DFT results

According to hybrid DFT (HSE06), Be2GeSiAsP3 (P1) has an excess enthalpy over a mechanical mixture of I-4 Be2GeSiP4 and I-4 Be2GeSiAs4 of 3.850 meV per atom. According to SCAN0, ordered BeGe0.5Si0.5AsP (P1, #1) has an excess enthalpy over a mechanical mixture of I-4 Be2GeSiP4 and I-4 Be2GeSiAs4 of 3.871 meV per atom.